Computed values

## YBiSe(100) surface in P4/nmm, 8.4 Å film
hybrid DFT (HSE06) results
conduction band minimum below the vacuum level: 3.91 eV